DFT results

Compound; Case; Theory; Remark; Electron affinity [eV]
Hf2Pt2S3Se5; atomically thin sheet; BEEF-vdW; doubtful; 5.2